{"formula": "SiO2-on-Si3N4 structure", "case": "N atom (bonded to 3 Si at 1.66 to 1.93 Å; 3.6 Å from the defect's centre; 4.0 Å into the amorphous Si3N4 from the other interface) at a Si dangling bond (backed by three N) with Sb in place of the Si (charge -2; 6.5 Å into the amorphous Si3N4 from the interface) in a stack", "xc": "HSE06 ΔSCF", "remark": "atoms' shifts narrowly missed their lab check; one small model of the interface; the defect has rebonded away from its first site", "N 1s core-electron binding energy shift (ΔCEBE), zeroed at the interior average of the amorphous Si3N4 film without the defect [eV]": -2.42}